First-principles data

Ca$_8$Mg$_8$Ti$_3$Si$_5$O$_{32}$ (Pm)
functional: r2SCANh
calculated band gap: 6.17 eV

TlLaO3 (P21/m)
functional: DFT-r2SCAN
net magnetization: 0.00 μB/atom

PdTeSe (P3m1)
functional: r2SCAN+rVV10
calculated band gap: 0.00 eV

SrWMoO$_7$ (Aem2)
functional: DFT-r2SCAN
net magnetization: 0.00 μB/atom

MnSiN$_2$ (P4$_1$2$_1$2)
functional: DFT-r2SCAN
volumetric mass density: 4.19 g cm⁻³
energy relative to the most stable decomposition products: 44 meV per atom
energy of cohesion: 5.37 eV per atom
measured: MnSiN2 (β-NaFeO2 type, Pna21): density = 4.22 g/cm³ (directly measured, not X-ray)

BaAgSF (P4/nmm)
functional: DFT-HSE06
average volume per atom: 21.2 Å³/atom

Na$_4$LiTe$_3$ (I4/mcm)
functional: DFT-HSE06
calculated band gap: 0.00 eV

BaFe(SO4)2 (C2/m)
functional: r2SCAN+U
net magnetization: 0.00 μB/atom

NaBaSb (P6$_3$/mmc)
functional: DFT-HSE06
calculated direct gap E$_g$^dir: 1.18 eV

U$_3$N$_2$Te$_2$ (I4/mmm)
functional: DFT-PBE
volumetric mass density: 11.08 g cm⁻³
energy relative to the most stable decomposition products: 45 meV per atom
energy of cohesion: 5.94 eV per atom
total density of states (TDOS) at E$_F$: 1.87 per eV per atom

ordered MnCo$_2$Sb$_{0.75}$As$_{0.25}$ (Pm$\bar{3}$m)
functional: DFT-r2SCAN
average volume per atom: 12.9 Å³/atom

IrF$_6$ (R$\bar{3}$)
functional: DFT-r2SCAN
net magnetization: 0.00 μB/atom